According to DFT-r2SCAN, CaV2O6 (space group C2/m, No. 12) (+0.5% axial strain in the [001] direction) has a theoretical VBM–CBM gap of 3.2 eV.
According to SOGGA, Hf2PbC MAX phase has a formation enthalpy of -0.7 eV per atom.
At the DFT-HSE06 level, Ga3AlPAs3 (space group R3m, No. 160) shows a theoretical VBM–CBM gap of 1.8 eV.
According to AM05, Pb3ZnSe2Te2 (space group R-3m, No. 166) (remark: doubtful: the gap is so narrow that the bands may be crossed or inverted) has a theoretical smallest direct gap of 0.436 eV.
According to DFT-PBEsol, ScCdPt4 (space group F-43m, No. 216) has a softest optical mode frequency at q = 0 (negative if unstable) of -41.95 cm⁻¹.
At the DFT-PBEsol level, BiNbO4 (space group Cmc21, No. 36) shows a direction-averaged hole mass mh (harmonic mean) of 1.458 m_0.
According to DFT-HSE06, L10 IrMn (space group P4/mmm, No. 123) (+1.8% [110]/[001] shear strain) has a DOS within ~0.4 eV of EF of 0.783 states/eV per atom, a maximum local spin moment of 4.188 μ_B, a strain energy Es of 1.679 meV per atom and a shear stress of 2.065 GPa.
At the DFT-PBEsol level, Cs2HfBr5I (space group I4mm) (-2% uniaxial strain along [110]) (remark: without LO-TO splitting) shows a highest phonon wavenumber at q = 0 (without LO–TO splitting) of 197 cm⁻¹.